{"compound": "MgCu5Cd4", "space_group": "P4/m", "method": "r2SCAN", "energy of formation [eV/atom]": 0.03}
{"compound": "Cr3CaO4", "space_group": "Pm-3n", "method": "r2SCAN+U", "energy of formation [eV/atom]": -2.26}
{"compound": "MgBe3S4", "space_group": "I-42m", "method": "r2SCAN", "energy of formation [eV/atom]": -1.27}
{"compound": "GaPd5Br2", "space_group": "I4/mmm", "method": "r2SCAN", "energy of formation [eV/atom]": -0.37}
{"compound": "ZnAg2GeSe4", "space_group": "I-4", "method": "r2SCAN", "energy of formation [eV/atom]": -0.40}
{"compound": "Ga2CoMg", "space_group": "I4/mmm", "method": "r2SCAN", "energy of formation [eV/atom]": 0.01}
{"compound": "MnNa2GeF6", "space_group": "R3", "method": "r2SCAN+U", "energy of formation [eV/atom]": -2.67}
{"compound": "MoAlP", "space_group": "P4/nmm", "method": "r2SCAN", "energy of formation [eV/atom]": -0.51}
{"compound": "Al3CuNi", "space_group": "P3m1", "method": "r2SCAN", "energy of formation [eV/atom]": -0.46}
{"compound": "TaInTl2Se4", "space_group": "I-42m", "method": "r2SCAN+rVV10", "energy of formation [eV/atom]": -0.63}
{"compound": "SnAlAgSe4", "space_group": "I-4", "method": "r2SCAN+rVV10", "energy of formation [eV/atom]": -0.58}
{"compound": "SnBi2AgTlS5", "space_group": "R3m", "method": "r2SCAN", "energy of formation [eV/atom]": -0.40}
{"compound": "SnMg2O4", "space_group": "Cmmm", "method": "r2SCAN+rVV10", "energy of formation [eV/atom]": -2.45}
{"compound": "CuAsSe2", "space_group": "Pnma", "method": "r2SCAN+rVV10", "energy of formation [eV/atom]": -0.14, "lab value": "CuAsSe2 (phase not stated): formation enthalpy -73.8 kJ/mol, or -0.191 eV/atom (298 K, EMF)"}
{"compound": "Al8Si15As9", "space_group": "P-4m2", "method": "r2SCAN", "energy of formation [eV/atom]": -0.28}
{"compound": "Nb4Sr3O8Te", "space_group": "P21/m", "method": "PBEsol", "energy of formation [eV/atom]": -2.60}